Calculated properties

Meep, on r²SCAN gives CoRu [Pmma] a wire-grid polarisation extinction ratio for 193 nm light of 11.7 dB and an optical transmission through the wire-grid polarizer (WGP) at 193 nm of 29 %.
Meep, on r²SCAN with the gap of HSE06 predicts that Ni2CrWO8 [Amm2] has a wire-grid polarisation extinction ratio for 193 nm light of 49.7 dB and an optical transmission through the wire-grid polarizer (WGP) at 193 nm of 28 %.
Meep, on r²SCAN with the gap of HSE06 gives A-type lanthanum oxide a wire-grid polarisation extinction ratio for 193 nm light of 15.7 dB and an optical transmission through the wire-grid polarizer (WGP) at 193 nm of 25 %.
Meep, on r²SCAN with the gap of HSE06 gives CdIn7Ga2ON9 [Pmc21] a wire-grid polarisation extinction ratio for 193 nm light of 51.3 dB and an optical transmission through the wire-grid polarizer (WGP) at 193 nm of 27 %.
Meep, on r²SCAN+U predicts that Ti3Ta2V4WO20 [Cmmm] (gap: own, wavelength: 193, period: 100, width: 30, height: 150) has a wire-grid polarisation extinction ratio for 193 nm light of 35.5 dB and an optical transmission through the wire-grid polarizer (WGP) at 193 nm of 29 %.
Meep, on r²SCAN with the gap of G₀W₀@r²SCAN predicts that MgPdF6 [R-3] (gap: G0W0, wavelength: 193, period: 100, width: 30, height: 150) has a wire-grid polarisation extinction ratio for 193 nm light of 4.6 dB and an optical transmission through the wire-grid polarizer (WGP) at 193 nm of 70 %.
Meep, on r²SCAN with the gap of HSE06 predicts that Ba2Y2O5 [C2/m] has a wire-grid polarisation extinction ratio for 193 nm light of 11.6 dB and an optical transmission through the wire-grid polarizer (WGP) at 193 nm of 45 %.
Meep, on r²SCAN with the gap of HSE06 predicts that orthorhombic zinc germanium nitride [Pna21] has a wire-grid polarisation extinction ratio for 193 nm light of 22.5 dB and an optical transmission through the wire-grid polarizer (WGP) at 193 nm of 15 %.
Meep, on r²SCAN with the gap of HSE06 gives SnGe2N4 [R-3m] a wire-grid polarisation extinction ratio for 193 nm light of 16.0 dB and an optical transmission through the wire-grid polarizer (WGP) at 193 nm of 21 %.
Meep, on r²SCAN with the gap of HSE06 gives Cs2CaH4 [I4/mmm] a wire-grid polarisation extinction ratio for 193 nm light of 15.8 dB and an optical transmission through the wire-grid polarizer (WGP) at 193 nm of 36 %.
Meep, on r²SCAN+rVV10 with the gap of HSE06 predicts that antimony trioxide [Pccn] has a wire-grid polarisation extinction ratio for 193 nm light of 38.5 dB and an optical transmission through the wire-grid polarizer (WGP) at 193 nm of 26 %.
Meep, on r²SCAN with the gap of HSE06 gives BaLaTi2O5N [Pmc21] a wire-grid polarisation extinction ratio for 193 nm light of 33.3 dB and an optical transmission through the wire-grid polarizer (WGP) at 193 nm of 28 %.
Meep, on r²SCAN with the gap of HSE06 predicts that Ba2LuTaS6 [P21/c] has a wire-grid polarisation extinction ratio for 193 nm light of 44.1 dB and an optical transmission through the wire-grid polarizer (WGP) at 193 nm of 28 %.
an index that was given by hand predicts that ordered In0.5Ga0.5N [Pna21] (gap: HSE06, wavelength: 193, period: 100, width: 30, height: 150) (remark: with an index that was given by hand) has a wire-grid polarisation extinction ratio for 193 nm light of 59.5 dB, an optical transmission through the wire-grid polarizer (WGP) at 193 nm of 28 %, a film refractive index at 193 nm of 2.21 and a film k at 193 nm of 1.18.
Meep, on r²SCAN with the gap of HSE06 predicts that AlTiNbO6 [P42nm] has a wire-grid polarisation extinction ratio for 193 nm light of 25.7 dB and an optical transmission through the wire-grid polarizer (WGP) at 193 nm of 28 %.
Meep, on r²SCAN+D4 with the gap of HSE06 gives Cd2Te3I2Br2 [P21/m] a wire-grid polarisation extinction ratio for 193 nm light of 33.7 dB and an optical transmission through the wire-grid polarizer (WGP) at 193 nm of 29 %.
Meep, on r²SCAN with the gap of HSE06 gives MgAu2O4 [C2221] a wire-grid polarisation extinction ratio for 193 nm light of 21.0 dB and an optical transmission through the wire-grid polarizer (WGP) at 193 nm of 28 %.
Meep, on r²SCAN gives La3MoC3 [P63/m] a wire-grid polarisation extinction ratio for 193 nm light of 22.5 dB and an optical transmission through the wire-grid polarizer (WGP) at 193 nm of 27 %.